| Compound | Case | Theory | Length of the shortest tantalum–tantalum bond [angstrom] | Length of the longest tantalum–tantalum bond [angstrom] |
|---|---|---|---|---|
| bare (110)-oriented tantalum surface | surface Ta atom (bonded to 10 Ta; level with the surface's top heavy atom; one of 16 alike) | r²SCAN+rVV10 | 2.78 | 3.29 |